reactant complex of the gas-phase ligand exchange RhCp(CO)2 + AlH3 → RhH(CO)2 + AlH2Cp, multiplicity = 1
functional: ωB97X-D3(BJ)
entropy at 298 K and 1 bar relative to the separated reactants: -159.4 J/(mol K)
Rh-Al distance (additional bond between the two reactants): 2.66 Å
Rh-Al Mayer bond order (additional bond between the two reactants): 0.33
total Hirshfeld charge on the first reactant's atoms: 0.39 e

α-cristobalite SiO2(101) with a single-silanol density of 4.9 nm⁻², band of the Si-O stretch of OH bonded to Hf and Si (mixed with the motion of the slab's own bonds; one mode per cell) at the reacting site after the step Hf-O-H* + SiH3(NiPr2) → Hf-O-SiH3* + HNiPr2 (earlier: HfCl4 binds at O-H and loses Cl as HCl, then H2O replaces the grafted group's Cl with OH, releasing HCl (three times)), simulation cell of 1.6 nm²
functional: DFT (PBEsol)
remark: such values missed their lab check in r2SCAN+rVV10; the product may have lower forms
harmonic wavenumber: 823 cm-1